DFT results

| compound | symmetry | method | remark | enthalpy of mixing ΔH_mix from the C2/m end members HfTeSe4 and HfTeS4 [meV/atom] |
|---|---|---|---|---|
| triclinic Hf2S3Se5Te2 | P1, triclinic | SCAN | doubtful: it includes the strain energy of another functional's geometry | -4.541 |